First-principles data

Formula  Space group  Case  Theory  Remark  Result
Ga₂Rh₂Sr  Fddd, no. 70  -  HSE06 hybrid DFT  doubtful: it includes the strain energy of another functional's geometry  formation energy -0.86 eV per atom
CuGeNi₆  P6̄m2, no. 187  under uniaxial strain of +3% in the [11̄00] direction  DFT (PBEsol)  -  V/N 10.9 Å³/atom
MnCrB4  P6/mmm  -  DFT-LDA  -  computed band-gap energy 0.00 eV
HfGeSe  P4/nmm  -  WC  doubtful: it includes the strain energy of another functional's geometry  formation energy -1.04 eV per atom
In2AlP2As  P3m1  -  BEEF-vdW  -  V/N 25.6 Å³/atom
Ag₄GaY  Cmmm, no. 65  -  PET-OMat-S (machine-learned potential)  -  GH 26.32 GPa; Young's modulus E in the Hill approximation 70.80 GPa; νH 0.345; longitudinal sound velocity vl (polycrystalline) 3.705 km/s; polycrystalline transverse sound velocity 1.802 km/s; Debye temperature ΘD from the average sound velocity 221.5 K
corundum-type titanium(III) oxide  R3̄c, no. 167  under uniaxial strain of +1.5% in the [11̄00] direction  GFN1-xTB (tight binding)  -  electronic DOS in a window of about ±0.2 eV centered on the Fermi energy 1.892 states/eV per atom; energy difference ΔE with respect to the unstrained lattice 1.122 meV/atom; uniaxial tensile stress (negative in compression) 2.457 GPa
La4HF3Cl8  Imm2  at 1 GPa  rVV10  -  computed direct gap Eg,dir 3.736 eV
CS₂ (carbon disulfide)  Cmce, no. 64  -  r²SCAN+D3(BJ)  -  V/N 25.8 Å³/atom
BaCa₂FGaO₄  I4/mcm, no. 140  -3% equibiaxial strain in (001)  PET-OMat-S (machine-learned potential)  -  V/N 13.5 Å³/atom
GaNiSe₂  Pmm2, no. 25  -  BLYP  doubtful: it includes the strain energy of another functional's geometry  total-energy difference E − E(ordered I4̄2d) 1.198 meV/atom
Hf₃N₂Te₂Zr  P3m1, no. 156  -  RPA@r²SCAN  -  formation energy -1.10 eV per atom
STe₂Zn₃  Imm2, no. 44  -  DFT (PBEsol)  without LO-TO splitting  highest-frequency Γ mode without LO–TO splitting 302 cm^-1
AsB₂P  P4̄m2, no. 115  -  mBJ  -  me* 0.36 m0
O₄TiV  P2₁2₁2₁, no. 19  -  HSEsol  -  largest on-site spin moment 0.811 Bohr magnetons
C₉H₄ClN₃S₂  P2₁/c, no. 14  -  rVV10  -  reciprocal of the direction-averaged inverse hole effective mass 2.835 m0; GH 4.30 GPa; Young's modulus E in the Hill approximation 11.72 GPa; νH 0.363